DFT results

DFT (r2SCAN) run on monoclinic zirconium oxide (space group P2₁/c), N at an interstitial site, charge +1 (remark: such values missed their lab check) finished: initial-state O 1s BE shift vs. pristine bulk (one atom at 3.2 Å from the defect center, lower-valued of 2 distinct environments there) = 0.12 eV, mean O 1s BE shift vs. defect-free bulk in the initial-state approximation (2 atoms 3.2 Å from the defect centre, higher-valued of 2 groups at this distance) = 0.22 eV, ΔE_B(O 1s) w.r.t. perfect bulk (initial-state approx., 1 atom, 3.9 Å from defect center) = 0.32 eV, ΔE_B(O 1s) w.r.t. perfect bulk (initial-state approx., 1 atom, 4.8 Å from defect center) = 0.33 eV
DFT (r2SCAN) run on InGaZnO₄ (indium gallium zinc oxide) (space group P2/m), Ga-site Pt, Ga and Zn ordered in rows, charge +1 (remark: such values missed their lab check) finished: oxygen 1s initial-state chemical shift in binding energy, referenced to the perfect lattice, for the atom with the 4th highest value among 4 distinct kinds lying 2.0 Å from the centre of the defect = 0.87 eV, initial-state O 1s BE shift vs. pristine bulk (2-atom average, 2.0 Å from defect center, 3rd highest value of 4 site types there) = 0.98 eV, initial-state O 1s core-level shift (ΔBE) from pristine bulk for one atom in the shell 2.0 Å from the defect center, ranked 2nd of the shell's 4 site classes by decreasing value = 1.46 eV, O 1s binding energy shift from the defect-free crystal in the initial-state approximation, for one atom 2.0 Å from the defect centre (highest value of 4 site types at this distance) = 1.73 eV, ΔE_B(O 1s) w.r.t. perfect bulk (initial-state approx., 1 atom, 3.6 Å from defect center) = 0.38 eV
DFT (r2SCAN) run on HfZrO₄ (hafnium zirconate) (space group Pc), pair made of O-site N and a missing O atom, polar orthorhombic phase, Hf and Zr in alternate (001) planes, charge +3, on the O site with 2 Hf at 2.04 to 2.14 Å and 1 Zr at 2.17 Å and the O site with 2 Zr at 2.03 to 2.16 Å and 1 Hf at 2.13 Å (remark: such values missed their lab check) finished: ΔE_B(O 1s) w.r.t. perfect bulk (initial-state approx., 1 atom, 1.9 Å from defect center) = 2.68 eV, ΔE_B(O 1s) w.r.t. perfect bulk (initial-state approx., 1 atom, 2.3 Å from defect center) = 0.72 eV, ΔE_B(O 1s) w.r.t. perfect bulk (initial-state approx., 1 atom, 3.0 Å from defect center) = 0.38 eV, ΔE_B(O 1s) w.r.t. perfect bulk (initial-state approx., 1 atom, 3.1 Å from defect center) = 0.99 eV, ΔE_B(O 1s) w.r.t. perfect bulk (initial-state approx., 1 atom, 3.2 Å from defect center) = 0.75 eV, initial-state O 1s BE shift vs. pristine bulk (one atom at 3.3 Å from the defect center, lower-valued of 2 distinct environments there) = 0.47 eV
DFT (r2SCAN) run on alpha-quartz silicon(IV) oxide (space group P3₂21), pair made of O-site S and a missing Si atom, charge -2 (remark: such values missed their lab check) finished: ΔE_B(O 1s) w.r.t. perfect bulk (initial-state approx., 1 atom, 3.3 Å from defect center) = -1.50 eV, ΔE_B(O 1s) w.r.t. perfect bulk (initial-state approx., 1 atom, 3.5 Å from defect center) = -2.64 eV, ΔE_B(O 1s) w.r.t. perfect bulk (initial-state approx., 1 atom, 3.7 Å from defect center) = -1.74 eV, ΔE_B(O 1s) w.r.t. perfect bulk (initial-state approx., 1 atom, 4.3 Å from defect center) = -1.35 eV, initial-state O 1s BE shift vs. pristine bulk (one atom at 4.8 Å from the defect center, lower-valued of 2 distinct environments there) = -2.01 eV, initial-state ΔE_B(O 1s) w.r.t. perfect crystal (one atom at r = 4.8 Å from defect center, higher-valued of 2 site types at this r) = -1.93 eV
DFT (r2SCAN) run on wurtzite beryllium monoxide, Be-site B, charge +1 (remark: such values missed their lab check) finished: O 1s ΔBE (initial state, defective minus perfect crystal, 4-atom average at 1.5 Å from the defect center) = 1.65 eV
DFT (r2SCAN) run on monoclinic gallia, C at an interstitial site, charge +4 (remark: such values missed their lab check) finished: mean O 1s BE shift vs. defect-free bulk in the initial-state approximation (2 atoms 1.3 Å from the defect centre, lower-valued of 2 groups at this distance) = 3.54 eV, initial-state ΔE_B(O 1s) w.r.t. perfect crystal (one atom at r = 1.3 Å from defect center, higher-valued of 2 site types at this r) = 3.81 eV, ΔE_B(O 1s) w.r.t. perfect bulk (initial-state approx., 1 atom, 2.5 Å from defect center) = 1.73 eV, ΔE_B(O 1s) w.r.t. perfect bulk (initial-state approx., 1 atom, 2.9 Å from defect center) = 1.55 eV, O 1s ΔBE (initial state, defective minus perfect crystal, 2-atom average at 3.0 Å from the defect center) = 1.44 eV, initial-state O 1s BE shift vs. pristine bulk (one atom at 3.4 Å from the defect center, lower-valued of 2 distinct environments there) = 1.17 eV
DFT (r2SCAN) run on monoclinic hafnium dioxide (space group P2₁/c), pair made of O-site S and H at an interstitial site, charge -1, on the O site with 3 Hf at 2.04 to 2.14 Å (remark: such values missed their lab check) finished: ΔE_B(O 1s) w.r.t. perfect bulk (initial-state approx., 1 atom, 3.6 Å from defect center) = -0.38 eV, ΔE_B(O 1s) w.r.t. perfect bulk (initial-state approx., 1 atom, 3.7 Å from defect center) = -0.11 eV, ΔE_B(O 1s) w.r.t. perfect bulk (initial-state approx., 1 atom, 3.8 Å from defect center) = -0.34 eV, ΔE_B(O 1s) w.r.t. perfect bulk (initial-state approx., 1 atom, 5.3 Å from defect center) = -0.32 eV
DFT (r2SCAN) run on bixbyite In2O3 (space group Ia-3), As on O's site, charge +1 (remark: such values missed their lab check) finished: initial-state ΔE_B(O 1s) w.r.t. perfect crystal (one atom at r = 3.5 Å from defect center, higher-valued of 2 site types at this r) = 0.57 eV, ΔE_B(O 1s) w.r.t. perfect bulk (initial-state approx., 1 atom, 3.9 Å from defect center) = 0.82 eV